DFT results

We ran r2SCAN on Ag4Lu (space group I4/m, tetragonal) and found that its interband ε2 (3 eV) is 10 and its interband ε2 (5 eV) is 4.4.

We ran r²SCAN+rVV10 on Y5Te5S2 (space group C2/m) and found that its formation energy is -1.85 eV per atom.

When Mn3OF5 (space group Cm) is calculated with r²SCAN+U, the calculated band gap is 0.19 eV.

We ran r2SCAN on AuRh2Sc3 (space group P4/mmm, tetragonal) and found that its electrons per atom (filled shells, Sc 3d) is 1.8, its band centre from the Fermi level (filled shells, Sc 3d) is -2.55 eV, its electrons per atom (filled shells, Rh 4d) is 8.4, its band centre from the Fermi level (filled shells, Rh 4d) is -2.88 eV, its electrons per atom (filled shells, Au 5d) is 9.6 and its band centre from the Fermi level (filled shells, Au 5d) is -5.34 eV.

We ran r²SCAN+rVV10 on RbPtPaTe3 (space group Cmcm) and found that its hole mass (along a) is 0.49 m_e and its hole mass (along c) is 2.7 m_e.

We ran r2SCAN on Sc2Cu6Zn (space group P-3m1) and found that its interband ε2 (3 eV) is 10 and its interband ε2 (5 eV) is 6.0.

When AgB3O5 (space group Pna21) is calculated with r2SCAN, the energy above hull is 0.0 meV/atom, the cohesive energy is 6.15 eV/atom and the density is 3.97 g/cm³.

When AgGaS4Zn2 (space group I-42m, tetragonal) is calculated with r2SCAN, the gap slope with pressure is 56.9 meV/GPa, the calculated gap slope with log volume is -4.24 eV, the calculated least direct gap slope with log volume is -4.24 eV and the hydrostatic bulk modulus is 74.6 GPa.

We ran r2SCAN on AgGa2MgSr (space group Imm2, orthorhombic) and found that its absorption of a small sphere in water (400 to 700 nm) is 16 μm²/μm³ and its absorption of a small sphere in water (700 to 1350 nm) is 6.8 μm²/μm³.

When Cr2MgSe6Sn (space group R3, rhombohedral) is calculated with r2SCAN, the elastic constant (C15) is -1.0 GPa.

When CaS4Sn3 (space group Pm, monoclinic) is calculated with r²SCAN+rVV10, the electrons per atom (filled shells, Sn 5s) is 1.8, the band centre from the valence band top (filled shells, Sn 5s) is -6.16 eV, the electrons per atom (filled shells, Sn 5p) is 1.8, the electrons per atom (filled shells, S 3p) is 4.8 and the band centre from the valence band top (filled shells, S 3p) is -3.63 eV.

When C4H16N2O8S2Zn (space group C2/m, monoclinic) is calculated with r²SCAN+rVV10, the hole mass (along b) is 19 m_e and the hole mass (along a) is 32 m_e.

We ran r2SCAN on 99Ru Mössbauer spectroscopy of RuV7 (space group Im-3m, cubic) and found that its isomer shift against Ru metal (Ru) is 0.31 mm/s and its quadrupole coupling (Ru) is 0.00 mm/s.

When AuC2SiTa4 (space group P-6m2, hexagonal) is calculated with r2SCAN, the states at the Fermi level per eV per atom of its element (Ta 5d) is 0.46, the states at the Fermi level per eV per atom of its element (Au 5d) is 0.17, the states at the Fermi level per eV per atom of its element (Si 3p) is 0.40 and the states at the Fermi level per eV per atom of its element (C 2p) is 0.12.

We ran r²SCAN+rVV10 on AgAuGa2Te4 (space group I-4, tetragonal) and found that its energy above hull is 21 meV/atom, its cohesive energy is 3.14 eV/atom, its density is 6.65 g/cm³ and its formation energy with spin-orbit coupling is -0.250 eV/atom.

When Zn(HSeO3)2·4H2O (space group C2/c, monoclinic) is calculated with HSE06, the calculated least direct gap is 6.47 eV and the calculated band gap with spin-orbit coupling is 6.41 eV.